Computed values

single Cu adatom at a close-packed step of fcc Co(100)
functional: r²SCAN+rVV10
remark: this method missed its lab check on metal adatoms
adsorption energy at the step's foot, from the free atom (negative if bound): -4.019 eV

isolated neutral Sc–Te diatomic system, lowest electronic state found, interaction energy divided by the bare nuclear Coulomb repulsion
functional: scalar-relativistic r²SCAN
remark: not checked against measurements
screening function (0.6 Å apart): 0.0400
screening function (0.7 Å apart): 0.0275
screening function (0.8 Å apart): 0.0198
screening function (0.9 Å apart): 0.0148
screening function (1 Å apart): 0.0112
screening function (1.1 Å apart): 0.00835

a 5-layer stack of BN in Ab Ca Ab Ba Ac stacking, sites lettered from the bottom, anions in capitals
functional: r²SCAN+rVV10
remark: not checked against measurements
valence band maximum relative to the vacuum above (at 0.95 of the way from Γ to K): -5.894 eV
share of the valence band maximum on layer 1 from the bottom: 14 %
share of the valence band maximum on layer 2 from the bottom: 78 %
share of the valence band maximum on layer 3 from the bottom: 7 %
share of the valence band maximum on layer 4 from the bottom: 1 %
share of the valence band maximum on layer 5 from the bottom: 0.00 %

gaseous Ga(OiPr)2, name: diisopropoxogallium
functional: B2GP-PLYP-D3(BJ)//ωB97X-D3(BJ)
remark: not checked against measurements
vertical ionization energy: 7.66 eV
adiabatic ionization energy: 6.79 eV
vertical electron affinity: 1.39 eV
adiabatic electron affinity: 2.25 eV
anion vertical detachment energy: 2.74 eV

SiO₂(0001) (α-quartz, initially bare, Si-O-Si terminated) after O → 2 Cl substitution at 1.4 sites/nm², reaction O(surface) + 2 HCl(g) → 2 Cl(surface) + H2O(g), periodic surface cell, 1.44 nm² in area
functional: rev-vdW-DF2//r²SCAN+rVV10
remark: not checked against measurements; a rebuilt layer, which a real surface needn't reach
mean reaction energy (from zero up to this coverage): 0.13 eV
mean reaction energy (from 0.7 per nm² up to this coverage): 0.01 eV

bare NiAl(110), surface Al atom (bonded to 6 Ni and 3 Al, and to F of the adsorbate; 0.2 Å above the adsorbate-free surface's top heavy atom) beside reacted ClF3 (split into Cl (on Al and Ni) and 3 × F (on Al)), coverage 1.08 per nm²
functional: RPBE ΔSCF on r²SCAN+rVV10 geometries
remark: its lab check passed, but had no case like this; other products may be lower
core-level Al 2p3/2 binding-energy shift (relative to the substrate's own line): 0.20 eV

CoCp(CO)2 adsorbed on amorphous Al2O3 with 7.2 F per nm², 0.90 intact molecules per nm²
functional: r²SCAN+rVV10
remark: not checked against measurements; one small patch, and a learned potential made the glass; the surface is metastable, as it has a lower form; a bond of the surface opens
adsorption energy (negative if bound): -1.30 eV

Si(100)-2×1:H, with a single H on every dimer atom, reaction Si-H* + RuCpEt(CO)2 → Si-RuEt(CO)2* + CpH (RuCpEt(CO)2 = dicarbonyl(cyclopentadienyl)(ethyl)ruthenium), cell footprint 1.18 nm², gas pressure set to 10 Pa
functional: transition-state theory on optB88-vdW//r²SCAN+rVV10
remark: r2SCAN+rVV10 missed its lab check on sticking probabilities
log10 of the net rate per site in s⁻¹, ignoring competing reactions (150 °C): -14.0
log10 of the net rate per site in s⁻¹, ignoring competing reactions (250 °C): -11.4
log10 of the net rate per site in s⁻¹, ignoring competing reactions (350 °C): -9.6
log10 of the net rate per site in s⁻¹, ignoring competing reactions (450 °C): -8.3

indium zinc oxide (amorphous, 1 In per 3 Zn), O atom (neighbours Zn at 1.94 Å (which has 4 O), Zn at 1.98 Å (4 O), Zn at 1.99 Å (5 O), Zn at 2.15 Å (4 O); 3.55 Å from the defect) at an O vacancy (charge 0; the missing O was bonded to 4 Zn; nearest metals Zn at 1.5 Å, Zn at 1.9 Å, Zn at 2.2 Å, Zn at 2.3 Å and Zn at 3.3 Å)
functional: DFT-r2SCAN
remark: such values missed their lab check; a learned potential made the glass; includes a lasting rearrangement of the glass
quadrupole coupling C_Q of ¹⁷O: -2.87 MHz
field-gradient asymmetry η: 0.86

amorphous Ga₂O₃, Ga atom (bonded to 5 O; to 4 O without the defect; 3.87 Å from the defect) at an O vacancy holding one H (charge -1; as H on metal; the missing O was bonded to 3 Ga; nearest metals Ga at 1.6 Å, Ga at 1.9 Å, Ga at 2.4 Å, Ga at 3.2 Å and Ga at 3.5 Å)
functional: DFT-r2SCAN
remark: not checked against measurements; a learned potential made the glass; metals trap two of the electrons, and in HSE06 such forms are almost never as stable as charge +1; without the cell's charged background, about 0.2 eV higher per unit of positive charge; with the core hole its sign may differ
initial-state Ga 1s binding-energy shift (relative to its element's mean in the defect-free film): -0.55 eV
initial-state Ga 1s binding-energy shift (relative to the same atom without the defect): -0.18 eV

bcc Mo Σ3[11̄0](332̄)/(1̄ 1̄ 14) ATGB
functional: PBEsol + Landauer transport
remark: the same calculation in r2SCAN missed its lab check
specific resistance: 0.830 fΩ m²
mean electron reflection probability (incident from the (33-2) grain): 50.6 %
mean electron reflection probability (incident from the (-1 -1 14) grain): 51.6 %
Landauer conductance per area: 0.6157 ×10¹⁵ S/m²

ZrO2 in P42/nmc, B on O's site, with the pure elements as reservoirs
functional: DFT-HSE06
remark: not checked against measurements
formation energy with Fermi level at valence band top (charge -3): 21.77 eV